DFT results

* K2Ti2O5 (potassium dititanate) [C2/m]: r2SCAN+rVV10 energy of formation -2.95 eV per atom
* LiTcO4 (lithium pertechnetate) [Cmcm]: r2SCAN meta-GGA energy of formation -1.79 eV per atom